Computed values

Formula; Space group; Case; Functional; Remark; Result
C substituting for Si at the B20 CoSi(001)/Ti-terminated TiN(111) coincidence interface; -; A = 1.15 nm² per solute, coincidence lattice of 6:15 surface meshes, azimuthal rotation 0°, TiN strained by 1.5% and -2.4%; r2SCAN; "this method missed its lab check; an idealized interface, with no sites tried inside the TiN; may not be fully relaxed; the host has moments that may be an artifact; the interface was relaxed in a higher electronic state; the conductor would break within itself first"; "free-surface minus interface segregation energy per solute atom (Rice-Wang, negative = embrittling), with the solute on the TiN fracture surface 0.53 eV; W_sep(segregated) − W_sep(clean) per unit area, solute on the TiN fracture surface 0.07 J/m2"
cubic elemental silicon (Si); Fd-3m, #227; 30° Shockley partials, Burgers vector 1/6⟨112⟩, line along ⟨110⟩, glide plane (111), core structure: glide set, with its core atoms paired along the line, dipole array with cores 18 Å apart; r2SCAN; the same calculation in HSE06 missed its lab check; "topmost filled level measured from the top of the bulk valence band, at a bulk gap of 0.77 eV 0.14 eV; lowest unoccupied state above the bulk valence band maximum, for a bulk band gap of 0.77 eV 0.73 eV"
Σ17 (334)[1-10] symmetric tilt grain boundary in CsCl-type RuAl; -; -; r2SCAN; -; "nearest-neighbor Al-Al distance (shortest) 2.44 Å; min. Al-Ru interatomic distance, d_min 2.39 Å; nearest-neighbor Ru-Ru distance (shortest) 2.29 Å"
rutile polymorph of TiO2; -; (100) film clamped to the lattice of RhO2, space group Pnn2, the ideal rutile cell's axes; PBEsol; the same calculation in PBEsol on the r2SCAN+rVV10 structure missed its lab check; "optical relative permittivity parallel to a 7.43; optical dielectric constant along the b axis 7.20; optical dielectric constant along the c axis 7.73"
atomic Si adsorbed on Si-terminated CoSi2(111); -; -; optB88-vdW//rev-vdW-DF2; the same calculation in rev-vdW-DF2 missed its lab check; ΔE_f [SiH4(g)/H2(g) reference] -0.08 eV
amorphous phase of In-Ga-Zn-O with 4:2:3 cation stoichiometry; -; "O atom (bonded to 3 In and 1 Zn; 3.10 Å from the defect) at an O vacancy (charge +2; the missing O was bonded to 2 In, 1 Ga and 1 Zn; nearest metals In at 2.0 Å, Zn at 2.3 Å, Ga at 2.3 Å, In at 2.7 Å and In at 3.4 Å)"; r2SCAN; "not checked against measurements; a learned potential made the glass; the structure isn't a minimum in HSE06; without the cell's charged background, about 0.2 eV higher per unit of positive charge; with the core hole its sign may differ"; "initial-state O 1s core-level shift (CLS) from the mean O binding energy in the defect-free film 0.50 eV; initial-state O 1s core-level shift (CLS) from the same atom's binding energy in the pristine structure -0.01 eV"
TiCl4 adsorbed on OH-terminated amorphous InGaZnO4 (6.9 OH nm⁻²); -; intact molecule, surface coverage 0.86 nm^-2; r2SCAN+rVV10; "one small patch, and a learned potential made the glass; the surface is metastable, as it has a lower form; a bond of the surface opens"; "distortion energy of the surface on adsorption 3.82 eV; deformation energy of the adsorbate 3.07 eV; interaction term of the adsorption energy, with adsorbate and surface in their deformed geometries -9.24 eV; non-local van der Waals contribution to the adsorption energy -0.50 eV; zero-point energy change upon adsorption (ΔZPE) 0.03 eV; highest-frequency harmonic mode of the adsorbate 904 cm^-1"
amorphous Al2O3 film surface with an areal OH density of 7.2/nm²; -; "reaction O-H* + AlMe3 → O-AlMe2* + CH4 (AlMe3 = trimethylaluminium) at a full inhibitor layer of acetic acid (bound by AcOH + OH* → C2H3O2* + H2O; 5.4 per nm²), less one molecule per cell,, at a gas pressure of 10 Pa, in a 1.11 nm² simulation cell"; transition-state theory on r2SCAN+rVV10; "not checked against measurements; an unconfirmed saddle; one patch of a glass that a learned potential made; the reference layer relaxed to a lower form; the slab has a lower form; with estimated vibrations"; "log10 of the site-normalised net rate (s⁻¹) at 150 °C, parallel reactions not considered -0.6; log10 of the site-normalised net rate (s⁻¹) at 250 °C, parallel reactions not considered 1.2; log10 of the site-normalised net rate (s⁻¹) at 350 °C, parallel reactions not considered 0.8"